Simulation summary

SrAl2TiO6 (Imm2) by MACE-MPA-0 (machine-learned potential) -> frequency of the lowest Γ-point optical mode (negative values denote imaginary frequencies) -222.0 1/cm